Calculated properties

compound	symmetry	system	functional	remark	result
monoclinic HfO2	P21/c	In on Hf's site next to Ta on Hf's site, charge +1, spin 1/2, about C1 symmetry, nucleus: In with 7 O at 2.11 to 2.37 Å, part of the defect, 2.2 Å from the atom with the most spin	PBEsol on HSE06 geometries	-	NQCC of ¹¹⁵In 92.4 MHz; integrated spin magnetization in the atom's Voronoi volume -0.003 electrons
alpha-cristobalite SiO₂ (101) surface carrying 4.9 × 10¹⁴ single silanols/cm²	-	band of the C-H stretch of CH3 bonded to N (one mode per cell) at the reacting site after the step O-H* + HfCp(NMe2)3 → O-Hf(NMe2)3* + CpH, 1.6 nm² cell	r2SCAN+rVV10	such values missed their lab check in r2SCAN+rVV10; the product may have lower forms	harmonic vibrational frequency 3143 1/cm; anharmonic wavenumber estimated from a Morse potential 3021 1/cm; harmonic wavenumber with deuterium substituted for hydrogen 2320 1/cm
a-InGaO (In:Ga = 3:1)	-	Ga atom (bonded to 4 O; 3.87 Å from the defect) at an O vacancy (charge 0; the missing O was bonded to 3 In; nearest metals In at 1.6 Å, In at 1.8 Å, In at 2.3 Å, Ga at 3.6 Å and In at 3.8 Å)	LAK on r2SCAN geometries	such values missed their lab check; a learned potential made the glass; the sign means little, as η is near 1	NQCC C_Q for Ga-71 18.4 MHz
H2O adsorbed on Ru(0001) precovered with 2.0 CH2CHCHCH2 per nm²	-	1.02 nm² cell	rev-vdW-DF2	-	net charge of the adsorbed species by Bader analysis -0.02 e; ΔΦ (after minus before adsorption) -0.10 eV; highest harmonic vibrational frequency of the adsorbate 3504 1/cm